DFT results

amorphous InGaZnO4 of low density (4.75 g/cm³), O atom (neighbours Zn at 1.84 Å (which has 3 O), Zn at 1.90 Å (4 O), In at 2.07 Å (6 O)), defect-free, quenched sample 3, 1 eV broadening, energy scale calibrated to ZnO's measured peak / r2SCAN with a full core hole (remark: such values missed their lab check; a learned potential made the glass) / onset energy of the oxygen K-edge NEXAFS spectrum at the 0.25 Mb level: 531.69 eV / E_centroid (O K-edge XAS, 528–548 eV): 538.57 eV / 1st peak energy in O K-XANES (of 3 peaks): 533.5 eV / hν at the 2nd of 3 O K-edge absorption maxima: 538.0 eV / position of the 3rd of 3 oxygen K-edge X-ray absorption peaks: 541.7 eV